DFT results

Ru2CoIrSi8 [R-3m] by PBE -> E_f -0.36 eV/atom